C dangling bond (backed by three Si, a C adatom over a second-layer C) near the interface of SiO2 on the polar faces of 4H-SiC, 0.4 Å into the amorphous SiO2 from interface 1, the Si face, (0001), of 4H-SiC against SiO2; HSE06 (remark: one site in one model; this method missed its lab check; includes rebonding); vertical level above valence band of 4H-SiC (charge 0 to +1) 0.63 eV; relaxation energy after the vertical transition (charge 0 to +1) 1.86 eV; mass-weighted displacement ΔQ between the charge states (+1/0) 2.3 amu^½ Å
near-interface O vacancy in Al₂O₃/4H-SiC(0001), 4.8 Å into the amorphous Al2O3 from interface 1, the Si face, (0001), of 4H-SiC against Al2O3, at a site bonded to 4 Al; HSE06 (remark: one site in one model; a metastable level; this method missed its lab check; includes rebonding); vertical level above valence band of 4H-SiC (charge +1 to 0) 3.18 eV; relaxation energy after the vertical transition (charge +1 to 0) 1.76 eV; mass-weighted displacement ΔQ between the charge states (+1/0) 8.3 amu^½ Å